Simulation summary

Calculations on ordered Ba₀.₅Sr₀.₅Sb (space group Cm) with r2SCAN+rVV10 yield a permittivity at 633 nm (ε1) of 10 and a permittivity at 633 nm (ε2) of 6.9.

Calculations on Sc₃Rh₄Ga (space group R-3m) with DFT-r2SCAN yield a permittivity at 633 nm (ε1) of -2.6 and a permittivity at 633 nm (ε2) of 13.

Calculations on ordered PdTe₁.₅Se₀.₅ (space group C2/m) with r2SCAN+rVV10 yield a permittivity at 633 nm (ε1) of -4.7 and a permittivity at 633 nm (ε2) of 25.

Calculations on La3Ir2In3 (space group P-62m) with DFT-r2SCAN yield a permittivity at 633 nm (ε1) of -6.0 and a permittivity at 633 nm (ε2) of 22.

With r2SCAN+rVV10, we obtain for SnTeSe (space group Pnma) a permittivity at 633 nm (ε1) of 6.4 and a permittivity at 633 nm (ε2) of 14.

Calculations on La₂Sn₃Bi₃ (space group Pmmm) with r2SCAN+rVV10 yield a permittivity at 633 nm (ε1) of -10 and a permittivity at 633 nm (ε2) of 22.

With DFT-r2SCAN, we obtain for La₅Si₃P (space group P6₃/mcm) a permittivity at 633 nm (ε1) of 10 and a permittivity at 633 nm (ε2) of 15.

Calculations on LaHfNbIr₂ (space group I-4m2) with DFT-r2SCAN yield a permittivity at 633 nm (ε1) of 3.5 and a permittivity at 633 nm (ε2) of 24.